Task: estimate the r²SCAN result for ZrPt5Al (P4/mmm).
Answer: interband part of Im ε(ω) at a photon energy of 3 eV 24 and interband part of Im ε(ω) at a photon energy of 5 eV 9.1

Task: estimate the r2SCAN+rVV10 result for Sn2Sb (I4/mmm, no. 139).
Answer: calculated VBM–CBM gap 0.00 eV

Q: What does r2SCAN+rVV10 give for BaSr2AgCl8 (P-1, no. 2)?
A: The NN Ag–Cl separation is 2.44 Å, the NN Sr–Cl separation is 2.88 Å and the NN Ba–Cl separation is 3.01 Å.

Q: What does r²SCAN give for Ba3AlO4 (Pnma, no. 62)?
A: The rigidity modulus is 32.6 GPa, the modulus of elasticity in tension is 83.3 GPa, the Poisson's ratio ν is 0.28, the crystallographic density Dx is 5.32 g/cm^3, the K is 61.9 GPa and the AU is 0.20.

Task: estimate the r²SCAN result for Mg3PdCu2In3 (P-62m, no. 189).
Answer: N(EF) 0.32 per eV per atom

Task: estimate the r²SCAN result for Ag3Hf2F14 (P-1).
Answer: single-crystal elastic constant C44 33.6 GPa, single-crystal elastic constant C55 30.8 GPa, single-crystal elastic constant C66 55.0 GPa, single-crystal elastic constant C14 11.9 GPa, single-crystal elastic constant C15 2.6 GPa and single-crystal elastic constant C16 -2.5 GPa

Q: What does r²SCAN give for Sc2Ni4Zn5 (Fmmm, no. 69)?
A: The Sc 3d electron count per atom (filled states) is 2.0, the barycentre of the filled part of the Sc 3d band referenced to the Fermi energy is -1.86 eV, the Ni 3d electron count per atom (filled states) is 9.0, the barycentre of the filled part of the Ni 3d band referenced to the Fermi energy is -1.66 eV, the Zn 3d electron count per atom (filled states) is 10 and the barycentre of the filled part of the Zn 3d band referenced to the Fermi energy is -7.47 eV.

Q: What does r²SCAN give for TaRh2 (Pnma, no. 62)?
A: The electric field gradient Vzz at Ta is 10.6 ×10²¹ V/m², the asymmetry parameter of the electric field gradient at Ta is 0.11, the magnitude of e²qQ/h at the Ta site is 810 MHz and the position of the highest-frequency peak in the tantalum NQR spectrum is 173 MHz.

Task: estimate the r²SCAN result for CsKPdF6 (P3m1).
Answer: enthalpy of formation -2.33 eV/atom

Task: estimate the r²SCAN result for LaRh3Pd2 (P6/mmm, no. 191).
Answer: enthalpy of formation -0.43 eV/atom

Q: What does r²SCAN give for K2AcNpO6 (P21/c, no. 14)?
A: The CB1–CB2 separation is 0.00 eV, the hole effective mass is 1.7 m0, the hole density-of-states effective mass is 2.3 m0, the VB effective density of states at 300 K is 8.8e+19 per cm³ and the energy separation between the two highest valence bands is 0.00 eV.

Q: What does r2SCAN+U give for KUBr5 (C2/c, no. 15)?
A: The enthalpy of formation is -1.72 eV/atom.

Q: What does HSE give for C16H15N (P21, no. 4)?
A: The calculated VBM–CBM gap is 3.38 eV.

Task: estimate the r²SCAN result for Ca2Au2ZnIn3 (Cm, no. 8).
Answer: interband part of Im ε(ω) at a photon energy of 0.5 eV 39, interband part of Im ε(ω) at a photon energy of 0.75 eV 38, interband part of Im ε(ω) at a photon energy of 1 eV 32, interband part of Im ε(ω) at a photon energy of 1.25 eV 27, interband part of Im ε(ω) at a photon energy of 1.5 eV 24 and interband part of Im ε(ω) at a photon energy of 2 eV 20

Task: estimate the HSE result for Rb3CeSm3Se8 (R-3m, no. 166) (remark: 4f levels left out).
Answer: calculated VBM–CBM gap 1.99 eV

Q: What does r2SCAN+U+rVV10 give for K3CrBr6 (P21/c, no. 14)?
A: The enthalpy of formation is -1.58 eV/atom.